Simulation summary

Calculations on MgYTl(10-10) (P-62m, no. 189) (19.4 Å thick layer) with vdW-DF-C09 yield a density of states within about 0.2 eV of the Fermi level of 0.495 states/eV per atom.

Calculations on Co$_{3}$AgCu$_{3}$(11-20) (R3m, no. 160) (6.4 Å thick layer) with LDA yield a density of states within about 0.2 eV of the Fermi level of 0.789 states/eV per atom and a largest spin moment on one atom of 1.824 μB.

With PBEsol, we obtain for ScFeSi(100) (I4/mmm, no. 139) (5.8 Å thick layer) a density of states within about 0.2 eV of the Fermi level of 0.990 states/eV per atom, a spin polarisation near the Fermi level of -28.73 % and a largest spin moment on one atom of 1.587 μB.

Calculations on the (100) surface of CuAl8 (I4/mmm) (8.4 Å film) with HSE06 yield a density of states within about 0.2 eV of the Fermi level of 0.257 states/eV per atom.

With SOGGA, we obtain for the (11-20) surface of V3WAl2C2 (P3m1) (5.8 Å film) a density of states within about 0.2 eV of the Fermi level of 0.747 states/eV per atom.

Calculations on a sheet of SnMoSe3Te (Pm) (2 layers) with HSE12s yield a density of states within about 0.2 eV of the Fermi level of 0.218 states/eV per atom.

Calculations on L21 ScCu$_{2}$Al(110) (6.5 Å thick layer) with r2SCAN yield a density of states within about 0.2 eV of the Fermi level of 0.520 states/eV per atom.

Calculations on Ca$_{2}$Pd$_{3}$(101) (P4/mbm, no. 127) (10.7 Å thick layer) with r2SCAN yield a density of states within about 0.2 eV of the Fermi level of 0.356 states/eV per atom.

With vdW-DF-C09, we obtain for Ir$_{4}$CuAl$_{5}$(101) (P4/mmm, no. 123) (8.8 Å thick layer) a density of states within about 0.2 eV of the Fermi level of 0.460 states/eV per atom.

Calculations on the (10-10) surface of Ti6PtGe2 (P-62m) (18.6 Å film) with LDA yield a density of states within about 0.2 eV of the Fermi level of 1.201 states/eV per atom.

Calculations on Fe$_{3}$Si(0001) (P6$_{3}$/mmc, no. 194) (6.1 Å thick layer) with PBEsol yield a density of states within about 0.2 eV of the Fermi level of 1.008 states/eV per atom, a spin polarisation near the Fermi level of -5.97 %, a largest spin moment on one atom of 1.931 μB, a magnetocrystalline anisotropy (positive for an easy axis) of 0.138 meV/atom, a magnetocrystalline anisotropy per area of the film (positive for an easy axis) of 1.274 mJ/m² and an orbital moment of the most magnetic element of 0.050 μB.

With vdW-DF3-opt2, we obtain for Ti$_{2}$NbSn(110) (Cmcm, no. 63) (10.4 Å thick layer) a density of states within about 0.2 eV of the Fermi level of 1.069 states/eV per atom.

With r2SCAN, we obtain for MgHf$_{2}$Zr(110) (P4mm, no. 99) (10.9 Å thick layer) a density of states within about 0.2 eV of the Fermi level of 1.099 states/eV per atom.

With TASK, we obtain for Fe$_{2}$Co$_{2}$Al(0001) (R-3m, no. 166) (8.3 Å thick layer) a density of states within about 0.2 eV of the Fermi level of 0.620 states/eV per atom, a spin polarisation near the Fermi level of -53.96 % and a largest spin moment on one atom of 3.145 μB.

With HSE06, we obtain for SrMg$_{2}$AuGa (I4mm, no. 107) a density of states within about 0.2 eV of the Fermi level of 0.557 states/eV per atom.

Calculations on Fe$_{10}$Si(100) (C2/m, no. 12) (5.0 Å thick layer) with PBEsol yield a density of states within about 0.2 eV of the Fermi level of 1.141 states/eV per atom, a spin polarisation near the Fermi level of -51.74 % and a largest spin moment on one atom of 2.857 μB.

Calculations on the (10-10) surface of La3PdGa3Ge2 (P-62m) (18.8 Å film) with PBEsol yield a density of states within about 0.2 eV of the Fermi level of 0.502 states/eV per atom.

Calculations on the (110) surface of Pt2PdCu3 (P4/mmm) (3.9 Å film) with PBEsol yield a density of states within about 0.2 eV of the Fermi level of 1.207 states/eV per atom.

With PBEsol, we obtain for Sc3ZnAl2 (P4/mmm) a density of states within about 0.2 eV of the Fermi level of 0.532 states/eV per atom, a shear modulus (Hill average) of 48.81 GPa, a Young's modulus (Hill average) of 122.3 GPa, an elastic constant C11 of 116.1 GPa, an elastic constant C12 of 61.11 GPa and an elastic constant C13 of 72.54 GPa.

Calculations on Ti$_{2}$ZnAl$_{3}$(10-10) (P6$_{3}$/mmc, no. 194) (13.3 Å thick layer) with BEEF-vdW yield a density of states within about 0.2 eV of the Fermi level of 0.859 states/eV per atom.

With PBEsol, we obtain for a (110) surface slab of LaYRuCu (ca. 7 Å thick, outermost copper exchanged for nickel) (remark: doubtful) a density of states within about 0.2 eV of the Fermi level of 0.642 states/eV per atom.

Calculations on YVGe(001) (P4/nmm, no. 129) (7.6 Å thick layer) with r2SCAN (remark: doubtful) yield a density of states within about 0.2 eV of the Fermi level of 1.018 states/eV per atom and a largest spin moment on one atom of 0.013 μB.

Calculations on TiNi$_{5}$(010) (Cmmm, no. 65) (5.3 Å thick layer) with r2SCAN yield a density of states within about 0.2 eV of the Fermi level of 1.120 states/eV per atom.

With LDA, we obtain for AuCu(101) (I4$_{1}$/amd, no. 141) (10.3 Å thick layer) a density of states within about 0.2 eV of the Fermi level of 0.310 states/eV per atom.

Calculations on La$_{4}$InGa$_{2}$(10-11) (R-3m, no. 166) (8.9 Å thick layer) with PBEsol yield a density of states within about 0.2 eV of the Fermi level of 0.809 states/eV per atom.

Calculations on Ta$_{6}$Mo(10-11) (R-3, no. 148) (8.2 Å thick layer) with mBEEF yield a density of states within about 0.2 eV of the Fermi level of 1.116 states/eV per atom.

Calculations on the (100) surface of Rh4Zn3Sb (I4/mmm) (6.5 Å film) with r2SCAN+D3(BJ) yield a density of states within about 0.2 eV of the Fermi level of 0.548 states/eV per atom.

With r2SCAN, we obtain for Hf$_{3}$P (Cmcm, no. 63) a density of states within about 0.2 eV of the Fermi level of 0.526 states/eV per atom.

Calculations on Mo$_{2}$C(001) (Pnnm, no. 58) (10.5 Å thick layer) with HSE06 yield a density of states within about 0.2 eV of the Fermi level of 0.556 states/eV per atom.

Calculations on Sn$_{2}$Si$_{7}$C (R3m, no. 160) with HSE06 yield a density of states within about 0.2 eV of the Fermi level of 0.050 states/eV per atom.

Calculations on RuCu$_{2}$Al$_{6}$(10-11) (P-3m1, no. 164) (9.9 Å thick layer) with vdW-DF3-opt2 yield a density of states within about 0.2 eV of the Fermi level of 0.498 states/eV per atom.

Calculations on Mg$_{5}$Sn$_{2}$(010) (Ibam, no. 72) (14.1 Å thick layer) with HSE06 (remark: doubtful) yield a density of states within about 0.2 eV of the Fermi level of 0.379 states/eV per atom.